With r2SCAN meta-GGA, we obtain for a neutral Al-on-Zr antisite in Zr2NiAl8 (space group P4/mmm) (33-atom cell) a density of states N(E) averaged over approximately E_F ± 0.4 eV of 0.333 states/eV per atom.

Calculations on the Mg-Co-Zn compound MgCoZn₁₂ (space group C2/m) with DFT (PBEsol) yield a density of states N(E) averaged over approximately E_F ± 0.4 eV of 0.279 states/eV per atom.

Calculations on a neutral Se monovacancy (site 2 of 2) in Y₄CNSe₂ (space group P2/m) (32-atom simulation cell) with DFT (PBEsol) yield a density of states N(E) averaged over approximately E_F ± 0.4 eV of 0.324 states/eV per atom.

Calculations on a P dopant on a Se site (site 4 of 4) in 6R-tantalum(IV) selenide (P doping level: 25%) with HSE06+D3(BJ) yield a density of states N(E) averaged over approximately E_F ± 0.4 eV of 0.322 states/eV per atom.

Calculations on a neutral Ge monovacancy (site 1 of 7) in Ge₇Si₂C₃ (space group Cm) (36-atom simulation cell) with GAM yield a density of states N(E) averaged over approximately E_F ± 0.4 eV of 0.092 states/eV per atom.

Calculations on Ti₅Ge₂Sb (space group I4/mcm) with r2SCAN+D3(BJ)-ATM yield a density of states N(E) averaged over approximately E_F ± 0.4 eV of 0.926 states/eV per atom.

With r2SCAN+D3(BJ)-ATM, we obtain for the Nb-V-Mo compound Nb₃V₈Mo (space group P3m1) a density of states N(E) averaged over approximately E_F ± 0.4 eV of 0.818 states/eV per atom.

Calculations on a neutral Ag vacancy in AuAgIn (space group I4mm) (27-atom cell) with r2SCAN+D3(BJ) yield a density of states N(E) averaged over approximately E_F ± 0.4 eV of 0.313 states/eV per atom.

Calculations on a vanadium substitutional in fcc copper (1 of 27 replaced) with DFT (PBEsol) yield a density of states N(E) averaged over approximately E_F ± 0.4 eV of 0.424 states/eV per atom, a spin polarisation in the vicinity of the Fermi level of 19.29 %, a total spin magnetic moment of the cell of 2.336 μB and a largest on-site spin moment of 1.711 μB.

With DFT (PBEsol), we obtain for a neutral Pd vacancy (site 3 of 3) in Pd5Cu3 (space group Cmmm) (32-atom cell) a density of states N(E) averaged over approximately E_F ± 0.4 eV of 0.942 states/eV per atom.

With WC, we obtain for a neutral Sb monovacancy in titanium cobalt antimonide (Ti₆CoSb₂) (space group P6̄2m) (27-atom simulation cell) a density of states N(E) averaged over approximately E_F ± 0.4 eV of 1.217 states/eV per atom.

Calculations on a neutral Ti monovacancy (15-fold site) in titanium niobium gallium antimonide (Ti₇Nb₃Ga₃Sb₃) (space group P6̄2m) (32-atom simulation cell) with r2SCAN+SOC yield a density of states N(E) averaged over approximately E_F ± 0.4 eV of 0.752 states/eV per atom.

Calculations on a neutral Au monovacancy in Pd-Au-Ag compound Pd₆Au₂Ag (space group C2/m) (36-atom simulation cell) with r2SCAN+SOC yield a density of states N(E) averaged over approximately E_F ± 0.4 eV of 1.169 states/eV per atom.

With SG4, we obtain for a neutral Ti monovacancy in Ti-Ta-W compound TiTa₂W₅ (space group I4/mmm) (32-atom simulation cell) a density of states N(E) averaged over approximately E_F ± 0.4 eV of 0.776 states/eV per atom.

With DFT (PBEsol), we obtain for a neutral Si monovacancy (next to 2 Si, 4 Ta and 2 V) in titanium tantalum vanadium silicide (TiTa₂VSi₈) (space group C2) (36-atom simulation cell) a density of states N(E) averaged over approximately E_F ± 0.4 eV of 0.424 states/eV per atom, a spin polarisation in the vicinity of the Fermi level of 1.10 %, a total spin magnetic moment of the cell of 0.371 μB and a largest on-site spin moment of 0.128 μB.

Calculations on Ta5MoPt10 (space group Immm) with DFT (PBEsol) yield a density of states N(E) averaged over approximately E_F ± 0.4 eV of 0.601 states/eV per atom, a G_H of 118.2 GPa, a polycrystalline Young's modulus (Hill) of 310.7 GPa, a highest Γ-point phonon frequency of the simulation cell of 240.0 cm^-1, a ΔE_mix vs. Cmmm Mo₃Pt₅ and Cmmm Ta₃Pt₅ of -57.28 meV per atom and a Poisson's ratio (Voigt–Reuss–Hill average) of 0.315.

Calculations on Y₄CTe₂ (space group P1̄) with HSE06 hybrid DFT yield a density of states N(E) averaged over approximately E_F ± 0.4 eV of 0.452 states/eV per atom.

Calculations on a neutral Ba antisite on the Ga site (site 2 of 5) in ordered BaIn₀.₅Ga₃.₅ (space group P4̄m2) (30-atom simulation cell) with r2SCAN meta-GGA yield a density of states N(E) averaged over approximately E_F ± 0.4 eV of 0.273 states/eV per atom.

With DFT (PBEsol), we obtain for copper tin arsenide (Cu₅SnAs) (space group P4/mmm) a density of states N(E) averaged over approximately E_F ± 0.4 eV of 0.271 states/eV per atom.

Calculations on In substituting for Ag in Au3Ag2Bi3 (space group P63/mcm) (1 in 8) with r2SCAN-L yield a density of states N(E) averaged over approximately E_F ± 0.4 eV of 0.378 states/eV per atom.

With r2SCAN+D3(BJ)-ATM, we obtain for a neutral Al antisite on the Ir site in Mg-Ir-Rh-Al compound MgIrRhAl (space group F4̄3m) (32-atom simulation cell) a density of states N(E) averaged over approximately E_F ± 0.4 eV of 0.213 states/eV per atom.

With HSE06 hybrid DFT, we obtain for Hf4FePt (space group P4/mcc) a density of states N(E) averaged over approximately E_F ± 0.4 eV of 0.668 states/eV per atom.

With DFT (PBEsol), we obtain for a neutral Sb antisite on the Ni site in C1b MnNiSb (24-atom simulation cell) a density of states N(E) averaged over approximately E_F ± 0.4 eV of 0.496 states/eV per atom, a spin polarisation in the vicinity of the Fermi level of -16.48 % and a largest on-site spin moment of 3.532 μB.

With DFT-LDA, we obtain for a neutral As vacancy (next to 4 Sc and 2 Ti) in Sc4TiAs5 (space group I4/m) (40-atom cell) a density of states N(E) averaged over approximately E_F ± 0.4 eV of 0.414 states/eV per atom.